DFT results

compound  symmetry  system  theory  volume [Å³/atom]
tetragonal sodium lanthanum titanate  I-42m  -  DFT-r2SCAN  11.5
monoclinic GeSi2O6  C2  -  DFT-PBE  13.7
RuCu2Al  R-3m  -  PET-OMat-S (machine-learned potential)  12.9
monoclinic PtPdNi2  C2/m  -1% uniaxial strain along [100]  EAM (force field)  12.8